Computed values

With r²SCAN+rVV10, we obtain for a free-standing (100) film of 10 cation layers cut from tetragonal (P42/nmc) Hf0.5Zr0.5O2 (indexed on a 3.6 × 3.6 × 5.2 Å cell, Hf and Zr in alternate planes, bare) (remark: the same calculation in HSE06 missed its lab check; it may have no barrier to the lower form; only metastable; the k-mesh can miss a band edge) an ionisation energy from the bulk band edge (mean of both faces) of 7.10 eV.

Calculations on one He atom in amorphous Ta2O5 (at one cell's lowest site, centred 2.62 Å from the nearest atom of the undisturbed glass, closest contact He to O 2.65 Å, at rest) with r²SCAN+rVV10 (remark: a learned potential made the glass) yield a harmonic vibrational frequency of the guest's highest mode with the glass atoms frozen of 250 1/cm, an ω<sub>harm</sub> of the guest (2nd highest mode, fixed host) of 120 1/cm and a 3rd highest harmonic frequency from the guest-only partial Hessian of 100 1/cm.